Simulation summary

At the r²SCAN+D3(BJ) level, monoclinic Si4 Ti1 V1 (#12) shows a density of states within about 0.4 eV of the Fermi energy of 0.410 states/eV per atom.

According to SG4, an Al_{In} center in CuAl2-type AgIn₂ (6.25% Al) (remark: doubtful: the k-mesh, or the interpolation on it, may be too coarse) has a density of states within about 0.4 eV of the Fermi energy of 0.355 states/eV per atom.